Simulation summary

β-Al0.25In0.25Ga1.5O3/β-Al0.5Ga1.5O3 heterojunction on a (−201) β-Al0.5Ga1.5O3 substrate by a dielectric-dependent hybrid with spin–orbit coupling => conduction band offset (β-Al0.5Ga1.5O3 relative to β-Al0.25In0.25Ga1.5O3) 0.296 eV, theoretical energy gap of β-Al0.25In0.25Ga1.5O3 5.115 eV, theoretical energy gap of β-Al0.5Ga1.5O3 5.554 eV
c-BN (001)–ScIr2 interface by r2SCAN => specific interfacial energy 2.69 J m⁻²
PtTe2 on PtSe2 by r2SCAN+rVV10 with HSE06 band edges => conduction band offset (PtTe2 relative to PtSe2) 0.027 eV
Pnma hafnium monosilicide (001)/Pnma germanium selenide (100) Schottky contact by r2SCAN+rVV10 with HSE06 band edges (remark: this method failed a lab check: a barrier's change between two metals on one substrate) => Schottky barrier Φn 0.17 eV, Schottky barrier Φp 1.16 eV
amorphous SiO2/largely crystalline HfO2 with a mixed oxide layer of 50% Sr and 50% V by r2SCAN with HSE06's opening (remark: a learned potential made the glass) => theoretical slab bandgap 3.234 eV
Sb_As at the In0.5Al0.5As/In0.5Ga0.5As(001) interface, areal density 0.72 × 10¹⁴ cm⁻² by r2SCAN => interfacial segregation energy relative to bulk In0.5Ga0.5As 0.00 eV, interfacial segregation energy relative to bulk In0.5Al0.5As -0.14 eV, change in band lineup (In0.5Al0.5As minus In0.5Ga0.5As) 0.00 eV
I-42d CuGaSe2(110) on F-43m CdTe(110) by r2SCAN+rVV10 with HSE06 band edges => valence band offset (CuGaSe2 relative to CdTe) 0.27 eV, conduction band offset (CuGaSe2 relative to CdTe) 0.34 eV
Pm-3m LaZn (110)/C2/c tantalum pentoxide (100) Schottky contact by r2SCAN+rVV10 with HSE06 band edges (remark: this method failed a lab check: a barrier's change between two metals on one substrate) => Schottky barrier Φn 0.37 eV, Schottky barrier Φp 4.31 eV
Fddd RuAl2(101) on Pa-3 SrN2O6(100) by r2SCAN+rVV10 => ideal work of separation 1.68 J m⁻², shortest interatomic distance across the interface 1.78 angstrom, interface dipole -0.24 eV
InGaAs2 (110)–calcium digermanide interface by r2SCAN with HSE06 band edges (remark: this method failed a lab check: a barrier's change between two contacts on one III–V crystal; this method failed a lab check: a barrier's change between two nitrides or other such compounds on Si or Ge) => Schottky barrier Φn -0.39 eV, Schottky barrier Φp 0.91 eV
Ag3Sb on InP(001) by r2SCAN with HSE06 band edges (remark: this method failed its lab check) => Schottky barrier Φn 0.37 eV, Schottky barrier Φp 0.96 eV
P41212 silica (101)/hafnium diselenide monolayer, which rearranged by r2SCAN+rVV10 (remark: an idealized interface; this method failed its lab check) => inverse interface capacitance with both electronic and lattice screening -0.3 m²/F, interface contribution to EOT (relaxed ions) -0.1 angstrom